DFT results

Task: estimate the r²SCAN+rVV10 result for KBa<sub>2</sub>In<sub>3</sub>Br<sub>8</sub> (P1).
Answer: crystal density 4.59 g/cm^3 and atomization energy per atom 3.46 eV/atom

Task: estimate the r²SCAN+rVV10 result for ordered Mg<sub>0.5</sub>Hg<sub>0.5</sub>Br (R-3m).
Answer: crystal density 5.53 g/cm^3, signed distance to the hull of all other phases (positive above) 73 meV per atom and atomization energy per atom 2.59 eV/atom

Q: What does DFT-r2SCAN give for Mg<sub>6</sub>Ta<sub>2</sub>CdC (P-3m1)?
A: The crystal density is 5.44 g/cm^3, the signed distance to the hull of all other phases (positive above) is 94 meV per atom, the atomization energy per atom is 3.63 eV/atom and the density of states at the Fermi level is 0.40 per eV per atom.

Q: What does r²SCAN+rVV10 give for RbHgCl (P4/nmm)?
A: The crystal density is 5.55 g/cm^3, the signed distance to the hull of all other phases (positive above) is 109 meV per atom, the atomization energy per atom is 2.37 eV/atom and the density of states at the Fermi level is 0.07 per eV per atom.

Task: estimate the DFT-r2SCAN result for MgWB<sub>4</sub> (P6/mmm).
Answer: crystal density 7.70 g/cm^3, signed distance to the hull of all other phases (positive above) 46 meV per atom, atomization energy per atom 6.00 eV/atom and density of states at the Fermi level 0.13 per eV per atom

Q: What does r²SCAN+rVV10 give for ZrCl2F (Cmcm)?
A: The crystal density is 3.25 g/cm^3, the signed distance to the hull of all other phases (positive above) is 162 meV per atom, the atomization energy per atom is 4.90 eV/atom and the density of states at the Fermi level is 0.13 per eV per atom.

Task: estimate the DFT-r2SCAN result for KC2O3F3 (Pm).
Answer: crystal density 2.02 g/cm^3, signed distance to the hull of all other phases (positive above) 24 meV per atom and atomization energy per atom 4.87 eV/atom

Q: What does DFT-r2SCAN give for BaPtGe3 (I4mm)?
A: The crystal density is 8.44 g/cm^3, the signed distance to the hull of all other phases (positive above) is -62 meV per atom, the atomization energy per atom is 4.55 eV/atom and the density of states at the Fermi level is 0.31 per eV per atom.